crystal	case	theory	remark	min(a_pc, b_pc, c_pc) [Å]	median of the three pseudocubic lattice parameters [Å]	longest pseudocubic lattice parameter [Å]
ZrO₂ (monoclinic, P21/c)	-3% biaxial strain relative to the polar phase's (011) plane, lowest-energy orientation for this phase	DFT-r2SCAN	not checked against measurements	5.127	5.185	5.416